Calculations on gaseous AlH2Me (name: dihydrido(methyl)aluminium) with binary-encounter-Bethe (BEB) theory on Hartree-Fock orbitals with an ωB97M-V threshold (remark: not checked against measurements) yield a peak total electron-impact ionization cross section of 7.13 Å² and an electron energy at the peak of the ionization cross section of 62 eV.
Calculations on the electron-attachment-induced cleavage of vapor-phase CuCl(NH₂) into neutral Cu(NH₂) and the atomic chlorine anion with ωB97M-V//ωB97X-D3(BJ) (remark: not checked against measurements; the double hybrid and the other functionals disagree) yield a thermochemical threshold energy at 0 K of -0.09 eV.